DFT results

r²SCAN gives the HfFeSi2 (011) surface in Immm (terminated by Hf over Si) a workfunction of 3.98 eV.